Computed values

WC predicts that CuInSn (space group No. 99) (at 4 GPa) has a DOS near EF (about ±0.2 eV) of 0.397 states/eV per atom. HSE06 hybrid DFT predicts that Ca2LaYIn4Si4 (space group C2/m) has a formation energy per atom of -0.36 eV/atom. r2SCAN meta-GGA predicts that UCo2Ge2 (space group No. 139) has a DOS near EF (about ±0.2 eV) of 1.095 states/eV per atom, a spin polarisation near the Fermi level of 42.74 % and a maximum local spin moment of 2.248 μB. LDA+SOC predicts that La2CrCu3P4 (space group P-4m2) (on the lattice of La2CrIr3P4) (remark: doubtful) has a DOS near EF (about ±0.2 eV) of 0.551 states/eV per atom. MACE-MPA-0 (machine-learned potential) predicts that TaAu2 (space group P6/mmm) (remark: without LO-TO splitting) has a top zone-centre optical mode of 179 cm-1. r2SCAN meta-GGA predicts that Cs2SnF6 (space group No. 225) has a volume per atom of 21.4 Å^3/atom. optB86b-vdW gives Sn2Se3 (space group No. 166) (remark: doubtful: it includes the strain energy of another functional's geometry) a formation energy per atom of -0.36 eV/atom. PBEsol+D3(BJ) predicts that AuH (space group No. 186) has a volume per atom of 10.7 Å^3/atom. HISS gives Y3Zn2In3 (space group No. 189) (remark: doubtful: it relaxed to a cell whose proportions differ from the given one's by over 8%) a computed band gap of 0.00 eV. HSE06 hybrid DFT gives Cs3K2AgSb2 (space group No. 166) ((10-10)-plane biaxial strain: -3.6%, cell clamped out of plane) a mean NN distance of 3.267 Å, a shortest Cs–neighbor distance in the first coordination shell of 3.651 Å and a maximum first-shell bond length around cesium of 4.401 Å. HSE06 hybrid DFT predicts that Al3GaP4S12Se4 (space group P1) (remark: doubtful: it includes the strain energy of another functional's geometry) has a formation energy per atom of -0.56 eV/atom. MS-PBEl gives Fe3Co4Si (space group No. 139) (remark: doubtful: it includes the strain energy of another functional's geometry) an energy relative to the ordered P4/mmm structure of 15.15 meV atom⁻¹. HISS predicts that Co3NiAl2 (space group No. 8) (remark: doubtful) has a volume per atom of 12.6 Å^3/atom. DFT (PBEsol) gives TaVCN (space group R-3m) a formation energy per atom of -0.86 eV/atom. HSE06 hybrid DFT predicts that TiPd2 (space group No. 139) (uniaxial strain ∥ [100]: +1.5%) has a computed band gap of 0.00 eV. MS0 predicts that In2Ga3AlAs6 (space group No. 5) (ordered C2 structure with 36% unlike-atom pairs) (remark: doubtful: it includes the strain energy of another functional's geometry) has an energy relative to the ordered C222 structure of -1.617 meV atom⁻¹. rev-vdW-DF2 predicts that Pt5PdS12 (space group C2/m) (+0.8% uniaxial strain along [100]) has an electron effective mass of 0.29 m_0. PET-OMat-S (machine-learned potential) gives Fe5Ge (space group No. 164) a G_Hill of 65.02 GPa, a Young's modulus (Voigt–Reuss–Hill average) of 168.7 GPa, an elastic modulus C11 of 269.0 GPa, an elastic modulus C12 of 95.48 GPa, an elastic modulus C13 of 61.68 GPa and an elastic modulus C33 of 276.1 GPa. HSE06 hybrid DFT gives FePt2Pd (space group No. 47) a formation energy per atom of -0.39 eV/atom. evGW0@r2SCAN predicts that Bi6O8Se (space group No. 148) has a photon energy at which the absorption coefficient reaches 10 μm⁻¹ of 3.411 eV, a spectral reflectance at 589 nm of 20.05 %, a refractive index at a wavelength of 589 nm of 2.622, an extinction coefficient κ (λ = 589 nm) of 0.000, a refractive index at a wavelength of 193 nm of 2.045 and an extinction coefficient κ (λ = 193 nm) of 1.642. r2SCAN meta-GGA gives Ga4AlB3P8 (space group No. 25) a volume per atom of 16.8 Å^3/atom. r2SCAN+rVV10 predicts that Pd5PbAs (space group No. 123) ((001) plane strained biaxially by -2.4%) has an average of the two in-plane principal stresses (tension taken as positive) of -5.498 GPa. HSE06 hybrid DFT predicts that Mg2ScHg (space group I4/mmm) (remark: doubtful: it includes the strain energy of another functional's geometry) has a formation energy per atom of -0.26 eV/atom. PBEsol+DMFT gives PdNi2Zn (space group No. 123) (lattice fixed to that of PdNi2Al) a largest persistent d-electron local moment in the paramagnet of 0.396 μB, a maximum instantaneous local moment of a d shell of 0.997 μB and a QP mass enhancement of 2.559. r2SCAN meta-GGA predicts that Zr6FeBi2 (space group No. 189) (remark: without LO-TO splitting) has a top zone-centre optical mode of 210 cm-1. rev-vdW-DF2 gives SnGeSe2 (space group No. 31) (uniaxially strained by +1% along [100], zero transverse strain) a direction-averaged hole mass mh (harmonic mean) of 0.233 m_0, an energy relative to the unstrained structure of 0.519 meV atom⁻¹ and a uniaxial stress (+ tensile, − compressive) of 0.730 GPa. HSE06 hybrid DFT gives Ca3SbBrCl2 (space group No. 123) a computed band gap of 2.58 eV. r2SCAN meta-GGA gives HfTi7O16 (space group No. 1) (uniaxial strain ∥ [001]: -1%) a volume per atom of 11.0 Å^3/atom. MACE-MPA-0 (machine-learned potential) gives RbCrVCl6 (space group P-31c) (+1% biaxial strain in the (0001) plane) a volume per atom of 29.6 Å^3/atom. DFT-LDA predicts that In4NAs2Sb (space group No. 115) has a computed band gap of 0.00 eV. PET-MAD-S 1.6 (machine-learned potential) gives Mg2Pt2Ga (space group Immm) (remark: without LO-TO splitting) a top zone-centre optical mode of 296 cm-1. r2SCAN meta-GGA gives RuRh4Ni5 (space group No. 156) ((0001) plane strained biaxially by +2.25%) a lattice strain perpendicular to the (0001) planes of -1.710 %.